- CaAuO2 (space group C2/m, #12): mBJ electron effective mass 0.47 m_e